Simulation summary

- Mg₂Rh₃In (110) surface in P4/mmm, #123, 6.6-Å-thick slab: hybrid DFT (HSE06) (remark: doubtful) work function Φ 4.3 eV
- W5Mo3 in P4/mmm, (110) surface, 6.7 Å film: r2SCAN+SOC work function Φ 4.8 eV